1. alpha-aluminium oxide [R-3c], carbon–magnesium defect pair (C_O–Mg_Al), charge -1, spin 1, about C1 symmetry, nucleus: Al with 5 O at 1.85 to 1.99 Å and 1 C at 2.07 Å, 2.07 Å from the atom with the most spin: HSE06 ²⁷Al quadrupolar coupling constant -3.66 MHz, quadrupolar asymmetry parameter ηQ 0.62, spin-up minus spin-down electron count in the atom's Voronoi cell 0.063 electrons, s-orbital spin population in the atom's PAW sphere 0.009 electrons, site-projected net spin of p character (PAW sphere) 0.021 electrons, d-projected spin magnetization within the atom's PAW sphere 0.014 electrons
2. wurtzite AlN [P63mc], C on N's site next to S on N's site, charge +1, spin 1/2, about Cs symmetry, nucleus: Al with 3 N at 1.88 to 1.90 Å and 1 C at 1.94 Å, 1.94 Å from the atom with the most spin, mean of 2 alike: PBEsol on HSE06 geometries ²⁷Al quadrupolar coupling constant -4.64 MHz, spin-up minus spin-down electron count in the atom's Voronoi cell 0.005 electrons